formula  space group  method  result
rhombohedral AlZnAsSe  R3m, rhombohedral  AMSET without the carriers' screening of phonons (r²SCAN's bands fitted to HSE06's, with spin-orbit coupling)  μn at 900 K from AMSET 117 cm² V⁻¹ s⁻¹; (S²σ)_max (n-type, T = 900 K, AMSET) 21.9 μW/(cm K²); n-type Seebeck coefficient S (10¹⁹ cm⁻³, 900 K, AMSET) -238 μV/K; peak dimensionless figure of merit for electron carriers at 900 K with an assumed phonon thermal conductivity κph 0.55; second-best-axis μn at 900 K computed with AMSET 116 cm² V⁻¹ s⁻¹; polar optical phonon scattering rate of electrons in the pure crystal at 900 K 76.6 per ps
monoclinic BaN  C2/m, monoclinic  linear response in r²SCAN  electron-phonon mass enhancement parameter λ 0.51